Calculated properties

MgSnO2 [P4mm], external pressure of 2 GPa by PBEsol+D3 → hole effective mass mh* harmonically averaged over directions 0.602 m₀
LaYGeI2, 2D form, strained +0.75% along both in-plane axes by PW91+SOC → hole effective mass mh* harmonically averaged over directions 0.446 m₀
In2ClI [Amm2], +2.4% biaxial strain in the (001) plane by rVV10 → hole effective mass mh* harmonically averaged over directions 0.364 m₀, E(ε) − E(0) 4.300 meV atom⁻¹, average of the two in-plane principal stresses (tension taken as positive) 0.812 GPa
ordered WS1.75Se0.25 [P3m1], under uniaxial strain of -3% in the [11-20] direction, other dimensions fixed by GFN1-xTB (tight binding) (remark: doubtful: it relaxed to a cell whose proportions differ from the given one's by over 8%) → hole effective mass mh* harmonically averaged over directions 0.807 m₀, E(ε) − E(0) 10.76 meV atom⁻¹, uniaxial stress σ (positive in tension) -6.979 GPa
InAl7N8 [P4/mmm], +1% biaxial strain in the (001) plane by DFT (PBEsol) → hole effective mass mh* harmonically averaged over directions 0.444 m₀, E(ε) − E(0) 2.459 meV atom⁻¹, average of the two in-plane principal stresses (tension taken as positive) 4.288 GPa
LiZnP [F-43m], -2% biaxial strain in the (001) plane by DFT (PBEsol) → hole effective mass mh* harmonically averaged over directions 0.220 m₀, E(ε) − E(0) 6.296 meV atom⁻¹, average of the two in-plane principal stresses (tension taken as positive) -3.253 GPa
ordered In0.25Ga0.75N [Cm], (100) biaxial strain, ε = +1% by DFT (LDA) → hole effective mass mh* harmonically averaged over directions 0.304 m₀
AlB5N6 [P-62m], at 1 GPa by PBE+D3(BJ) → hole effective mass mh* harmonically averaged over directions 0.892 m₀
La2HfN2S2 [P-6m2] by DFT (PBE) (remark: doubtful: the gap is so narrow that the bands may be inverted) → hole effective mass mh* harmonically averaged over directions 0.183 m₀
TiBr2, sheet, on the lattice of ZrBr2 by DFT (r2SCAN) (remark: doubtful: the gap is so narrow that the bands may be inverted) → hole effective mass mh* harmonically averaged over directions 4.306 m₀
Sc3Ga2AlN6 [Cm], at 8 GPa by DFT (r2SCAN) → hole effective mass mh* harmonically averaged over directions 0.604 m₀
Bi2Te2S, 2D form, strained +1% along both in-plane axes by GLLB-SC → hole effective mass mh* harmonically averaged over directions 0.393 m₀